DFT results

formula & system & method & remark & share of the mode's kinetic energy (on an N 2.33 Å from the defect's F) & share of the mode's kinetic energy (on an N 2.34 Å from the defect's F) & share of the mode's kinetic energy (on an N 2.40 Å from the defect's F) \\
\hline
wurtzite gallium nitride & P$_{N}$–F$_{i}$ center, charge -1, Cs symmetry, local vibrational mode: the 3rd highest of 9, mostly of atoms other than the defect's F, in a phonon gap & DFT (r2SCAN) & the structure may be metastable in r2SCAN & 0.33 & 0.27 & 0.02 \\